{"formula": "a-InGaZnO4 model prepared by cooling at 270 K/ps", "case": "In atom (bonded to 6 O; 2.25 Å from the defect) at an O vacancy (charge 0; the missing O was bonded to 1 In, 1 Ga and 2 Zn; nearest metals Ga at 1.5 Å, Zn at 1.8 Å, In at 2.3 Å, Zn at 2.6 Å and Ga at 3.4 Å)", "xc": "r2SCAN", "remark": "such values missed their lab check, which had only other elements; a learned potential made the glass; the structure isn't a minimum in HSE06; includes a lasting rearrangement of the glass", "¹¹⁵In nuclear quadrupole coupling constant (C_Q) [MHz]": 357, "EFG tensor asymmetry": 0.84}